First-principles data

Compound, Symmetry, Method, Remark, top zone-centre optical mode [cm^-1]
Gd2Hf4O11, #8, DFT (r2SCAN), without LO-TO splitting, 732
C3N6Na4Sr, #229, DFT (r2SCAN), without LO-TO splitting, 2057
cubic SrHfO3, Pm-3m, r²SCANh, without LO-TO splitting, 596
KMgO4P, #4, DFT (r2SCAN), without LO-TO splitting, 1127
CaNb2O12SrTa2, #13, r²SCANh, without LO-TO splitting, 922
GeO6Ti2, #136, DFT (r2SCAN), without LO-TO splitting, 815
TaVO4, I41md, r²SCAN+U, without LO-TO splitting, 853
MgO6TiW, #146, DFT (r2SCAN), without LO-TO splitting, 935
O11Sc2Si4, #15, DFT (r2SCAN), without LO-TO splitting, 1207
F6MgMnNa2, #14, r²SCAN+U, without LO-TO splitting, 486
CsO3RbSi, #12, PBE0, without LO-TO splitting, 1033
KS4ScSi, #12, HSEsol, without LO-TO splitting, 574